Ti$_{2}$Cu$_{3}$TlS$_{5}$ (Cmcm, no. 63), (130) facet by DFT-r2SCAN => surface energy 0.4 J m⁻²
Sc$_{3}$GeSe$_{2}$ (Immm, no. 71), (105) facet by DFT-r2SCAN => surface energy 0.7 J m⁻²
Al$_{4}$Cr$_{4}$V$_{3}$Nb (P4mm, no. 99), (113) facet by DFT-r2SCAN => surface energy 2.2 J m⁻²
Cr$_{2}$P (dichromium phosphide) (Pnnm, no. 58), (100) facet by DFT-r2SCAN => surface energy 1.5 J m⁻²